DFT results

According to DFT-HSE06, LiNbO3-type MgTiO3 (R3c) (-1.5% uniaxial strain along [0001], other dimensions held) has a calculated energy band gap of 5.07 eV. In experiments on unstrained MgTiO3 (geikielite, R-3), the band gap is 3.7 eV. According to DSH, SiGe3S6Se2 (P1) has a calculated energy band gap of 3.66 eV. According to r2SCANh, cubic GaN (-2.4% biaxial strain in (001), no Poisson relaxation) has a calculated energy band gap of 3.15 eV. As measured, unstrained GaN (zincblende, F-43m) has a band gap of 3.3 eV (0 K, direct). At the DFT-PBEsol level, CsRbGeBr4 (I4mm) (-2% isotropic strain within the (110) plane) shows a calculated energy band gap of 0.96 eV.